First-principles data

Pd12AgSn3 (space group P4/mmm, tetragonal) | MS0 | density of states within about 0.4 eV of the Fermi level: 0.703 states/eV per atom
ScTi3P2 (space group I4mm) | DFT (PBEsol) | density of states within about 0.4 eV of the Fermi level: 0.739 states/eV per atom
TiPt2Al (space group P4/mmm, tetragonal), neutral Al(Ti) defect, biaxially strained by -1% in the (001) plane, cell of 48 atoms | DFT (PBEsol) | density of states within about 0.4 eV of the Fermi level: 0.655 states/eV per atom
skutterudite ThPt4Ge12 | SCAN+rVV10 | density of states within about 0.4 eV of the Fermi level: 0.438 states/eV per atom
Zr2BiAs (space group P6_3/mmc, hexagonal), Sb(Bi) defect, 1/8 substitution | DFT (PBEsol) | density of states within about 0.4 eV of the Fermi level: 0.330 states/eV per atom
TiCoNi2 (space group P4/mmm, tetragonal), Zn(Ni) defect, 1/16 substitution | r2SCAN meta-GGA | density of states within about 0.4 eV of the Fermi level: 0.438 states/eV per atom | spin polarisation near the Fermi level: -71.72 % | net spin moment of the cell: 4.711 μB | largest spin moment on one atom: 0.794 μB
SrYZn2Ga2 (space group P-3m1, trigonal), neutral Ga(Zn) defect, simulation box of 24 atoms | HSE06 hybrid DFT | density of states within about 0.4 eV of the Fermi level: 0.312 states/eV per atom
Y2InSn2 (space group P4/mbm), neutral Y-on-In antisite, 30-atom cell | DFT (PBEsol) | density of states within about 0.4 eV of the Fermi level: 0.588 states/eV per atom
Pd4Al7Co (space group Fd-3m), far pair | HSE06 hybrid DFT | density of states within about 0.4 eV of the Fermi level: 0.289 states/eV per atom | spin polarisation near the Fermi level: 5.29 % | net spin moment of the cell: 4.043 μB | largest spin moment on one atom: 2.094 μB
Ta3Nb3Pt2 (space group R32, rhombohedral) | vdW-DF-C09 | density of states within about 0.4 eV of the Fermi level: 1.034 states/eV per atom
Sr2MnFeO6 (space group P4/mmm, tetragonal), neutral Vac(Mn) defect, simulation box of 40 atoms | DFT (PBEsol) | density of states within about 0.4 eV of the Fermi level: 0.389 states/eV per atom | spin polarisation near the Fermi level: 51.48 % | net spin moment of the cell: 20.28 μB | largest spin moment on one atom: 2.673 μB
MgZrCu4 (space group F-43m), neutral Mg vacancy, 24-atom cell | GAM | density of states within about 0.4 eV of the Fermi level: 0.563 states/eV per atom